First-principles data

Within PBEsol, FeNi$_4$ (space group Immm) ((100) biaxial strain, ε = +3%) is found to have a calculated E$_{gap}$ of 0.0 eV. NbV$_4$Zr (space group F$\bar{4}$3m) was studied in optPBE-vdW, where its DOS near E$_F$ (about ±0.2 eV) equals 1.798 states/eV per atom. AlZn$_3$ (space group C2/m) ((010) biaxial strain, ε = -1%) was studied in r2SCAN+D4, where its DOS near E$_F$ (about ±0.2 eV) equals 0.258 states/eV per atom and its mean magnitude of the group velocity on the Fermi surface equals 14.08 10⁵ m/s. In2GaAlP4 (space group Pmm2) was studied in GW (G₀W₀@HSE06), where its calculated minimum vertical band gap equals 2.252 eV. Within DD-RSH-CAM, InN$_4$ScY$_2$ (space group I4/mmm) (at 3 gigapascals) is found to have a calculated E$_{gap}$ of 1.5 eV. CdHg$_3$Te$_4$ (space group Amm2) (+1.8% shear deformation between [001] and [100]) was studied in r²SCAN, where its elastic strain energy equals 0.630 meV/atom and its τ$_{shear}$ equals 0.335 GPa. Within r²SCAN, SSc$_2$Se$_3$Tl$_2$ (space group P3m1) (remark: doubtful) is found to have an electron effective mass of 0.45 m_0. Al$_3$InSb$_4$ (space group P3m1) ((11$\bar{2}$0) biaxial strain, ε = +3%) was studied in HSE06 (remark: without LO-TO splitting), where its ω$_{max}$(Γ) equals 310 1/cm. Within WC+SOC, In$_6$Ir (space group P4/mmm) (remark: doubtful) is found to have a DOS near E$_F$ (about ±0.2 eV) of 0.508 states/eV per atom. CuHfPdSi$_2$ (space group I$\bar{4}$m2) was studied in PET-OMat-S (machine-learned potential) (remark: without LO-TO splitting), where its ω$_{max}$(Γ) equals 518 1/cm. C$_3$TiZr$_5$ (space group R3) (using the TiTa$_5$C$_3$ cell parameters) was studied in LDA, where its DOS near E$_F$ (about ±0.2 eV) equals 0.738 states/eV per atom. La2CP3 (space group Imm2) (on the lattice of La2B3C) was studied in PBEsol, where its mean NN distance equals 2.059 Å and its ⟨d⟩ from the P site to its 3 NNs equals 1.869 Å. Within r²SCAN, O$_{12}$PbSr$_4$Zr$_3$ (space group P$\bar{1}$) is found to have a ⟨ε$_∞$⟩ of 4.391 and a direction-averaged n(0) of 2.095. Hf$_2$MnPd (space group Fm$\bar{3}$m) was studied in LDA, where its DOS near E$_F$ (about ±0.2 eV) equals 0.803 states/eV per atom and its mean magnitude of the group velocity on the Fermi surface equals 3.749 10⁵ m/s. Within evGW@r2SCAN, AlSiTe3 (space group C2/m) (+0.5% biaxial strain in the (001) plane) is found to have a calculated minimum vertical band gap of 2.070 eV. Ta5Cr (space group C2/m) (+1% uniaxial strain along [001]) was studied in PBEsol (remark: without LO-TO splitting), where its ω$_{max}$(Γ) equals 227 1/cm. Ta3Sn (space group Cmmm) was studied in SOGGA, where its DOS near E$_F$ (about ±0.4 eV) equals 0.694 states/eV per atom. CuS$_3$SrY (space group Cmcm) was studied in HSE06, where its calculated minimum vertical band gap equals 2.516 eV. Within PBEsol, MgPb$_4$SSe$_4$ (space group R3m) is found to have a formation enthalpy of -0.5 eV atom⁻¹. Within HISS, Ag$_4$In$_2$Sc$_5$Ti (space group I4/mmm) is found to have a net magnetization of 0.2 μB/atom. Within PET-OMat-S (machine-learned potential), RbK2InCl4 (space group P2/m) (remark: without LO-TO splitting) is found to have an ω$_{max}$(Γ) of 142 1/cm. BrHILa (space group R3m) (at 2 gigapascals) was studied in LDA, where its lowest zone-center optical phonon frequency (negative if imaginary) equals 92.38 1/cm. Within PBEsol, AlCuSe$_3$Zn (space group Cm) is found to have a calculated minimum vertical band gap of 0.563 eV. AsAuCa$_2$ (space group R3m) was studied in r²SCAN, where its electron effective mass equals 0.49 m_0. CdHgS2 (space group R3m) was studied in PBEsol (remark: without LO-TO splitting), where its ω$_{max}$(Γ) equals 291 1/cm. Within HSE06, BaLi$_2$Sb$_2$Sr (space group P$\bar{3}$m1) (using the Li$_2$BaCaSb$_2$ cell parameters) is found to have a calculated E$_{gap}$ of 0.8 eV. Within rVV10, NbS$_3$TaTe (space group P3m1) is found to have a lowest zone-center optical phonon frequency (negative if imaginary) of 19.85 1/cm. Within r2SCAN+D3(BJ), Y2SiBr2 (space group R-3m) (remark: without LO-TO splitting) is found to have an ω$_{max}$(Γ) of 338 1/cm. Within PBEsol, Be$_2$Cd$_3$S$_4$Se (space group Cm) is found to have a m$_h$* (harmonic average over directions) of 0.380 m_0, an isotropic shear modulus μ (Hill approximation) of 27.46 GPa, an E$_{VRH}$ of 72.69 GPa, a ν$_H$ of 0.324 and an isotropic aggregate V$_P$ of 4.801 km/s. HfO$_3$Pb (space group R3m) (at 10 gigapascals) was studied in PBEsol, where its lowest zone-center optical phonon frequency (negative if imaginary) equals 65.73 1/cm. LaNi2Ga2 (space group I4/mmm) was studied in PBEsol+DMFT, where its calculated E$_{gap}$ equals 0.0 eV. Within HSE06, CdCu$_4$Li$_5$ (space group Cmmm) is found to have a formation enthalpy of -0.1 eV atom⁻¹.